According to rev-vdW-DF2, the reaction Ni(dmap)2* → Ni(dmap)* + dmap* on Ni/Si-terminated NiSi(111) precovered with 13.0 Si per nm² (1.54 nm² cell, dmap: 1-dimethylamino-2-propoxide) (remark: the search may have missed a lower arrangement of the layer) has a nickel-nitrogen distance in the activated complex (bond being broken) of 2.04 angstrom, an imaginary frequency of the transition state (magnitude, rigid slab) of 53 cm-1, a total net Bader charge of the adsorbed species in the TS geometry of -0.30 e and a zero-point energy correction to the forward activation energy of -0.06 eV.